{"formula": "scandium gallium oxide (ScGaO3)", "sg": "C2/m, monoclinic", "xc": "MACE-MPA-0+D3(BJ) (machine-learned potential)", "bulk modulus [GPa]": 154}
{"formula": "MoSi7C8", "sg": "R3m, rhombohedral", "xc": "PET-OMAD-S (machine-learned potential)", "bulk modulus [GPa]": 214}
{"formula": "Ba6SiGeO10", "sg": "I-42m, tetragonal", "xc": "rigid-ion Morse (force field)", "bulk modulus [GPa]": 61}
{"formula": "PtPdNi2Si2Ge2", "sg": "Pm", "xc": "PET-OMat-S (machine-learned potential)", "bulk modulus [GPa]": 143}
{"formula": "AgTe2Se", "sg": "I4/mmm", "xc": "revPBE+D3(BJ)", "bulk modulus [GPa]": 69}
{"formula": "Li8SbAsV2O12", "sg": "C2, monoclinic", "xc": "PET-OMat-S (machine-learned potential)", "remark": "not the ground state", "bulk modulus [GPa]": 94}
{"formula": "NaLiAl2O4", "sg": "C2221", "xc": "r²SCAN", "bulk modulus [GPa]": 90}
{"formula": "hafnium molybdenum nitride (HfMoN2)", "sg": "P-6m2, hexagonal", "xc": "SevenNet-l3i5 (machine-learned potential)", "bulk modulus [GPa]": 376}
{"formula": "3C-Ag", "measured": "bulk modulus = 100 GPa (fcc, commercial purity)", "xc": "PET-MAD-S 1.6 (machine-learned potential)", "bulk modulus [GPa]": 84}
{"formula": "indium gallium sulfide (InGaS3)", "sg": "R3c, rhombohedral", "xc": "r²SCAN", "bulk modulus [GPa]": 81}
{"formula": "indium aluminum gallium oxide (In2AlGaO6)", "sg": "Pm, monoclinic", "xc": "r²SCAN", "bulk modulus [GPa]": 202}
{"formula": "PtSnS3Se", "sg": "Pm, monoclinic", "xc": "PBE+D3(BJ)", "bulk modulus [GPa]": 44}
{"formula": "In3Ga5Al2As10", "sg": "Pm", "xc": "PET-OMat-S (machine-learned potential)", "bulk modulus [GPa]": 56}
{"formula": "Mg12As6BiP", "sg": "R-3m, rhombohedral", "xc": "PET-OMAD-S (machine-learned potential)", "bulk modulus [GPa]": 48}
{"formula": "tantalum molybdenum nitride (TaMoN2)", "sg": "P3m1, trigonal", "xc": "PET-OMAD-S (machine-learned potential)", "bulk modulus [GPa]": 252}
{"formula": "tantalum niobium nitride (TaNbN2)", "sg": "P-6m2, hexagonal", "xc": "GGA-PBE", "bulk modulus [GPa]": 327}
{"formula": "Co2PdNi intermetallic", "sg": "Pmmm, orthorhombic", "xc": "EAM (force field)", "bulk modulus [GPa]": 166}
{"formula": "Ti5C2N3", "sg": "C2/m, monoclinic", "xc": "GFN1-xTB (tight binding)", "bulk modulus [GPa]": 250}
{"formula": "Li2Ag intermetallic", "sg": "R3m, rhombohedral", "xc": "MACE-MPA-0 (machine-learned potential)", "bulk modulus [GPa]": 30}
{"formula": "CdK4AsP", "sg": "R3m, rhombohedral", "xc": "PET-OMat-S (machine-learned potential)", "bulk modulus [GPa]": 15}
{"formula": "In2SeS", "sg": "R3m", "xc": "PET-OMat-S+D3(BJ) (machine-learned potential)", "bulk modulus [GPa]": 28}
{"formula": "SnGeSi4", "sg": "Imm2, orthorhombic", "xc": "GGA-PBEsol", "bulk modulus [GPa]": 77}
{"formula": "AgPt intermetallic", "sg": "P4/mmm, tetragonal", "xc": "EAM (force field)", "bulk modulus [GPa]": 192}
{"formula": "Ag2CsCl2I", "sg": "P21/m, monoclinic", "xc": "GGA-PBEsol", "bulk modulus [GPa]": 11}